Calculated properties

interstitial C at the Σ75 (3 4̄ 0)/(2 1̄1 10) 52.2° asymmetric grain boundary in CsCl-type RuAl, MLIP stability rank 89/125 (rank 1 most stable), solute coverage 0.75 atoms/nm²; DFT-r2SCAN (remark: not checked against measurements); impurity segregation energy measured from its most stable position in bulk RuAl (negative if trapped): 0.61 eV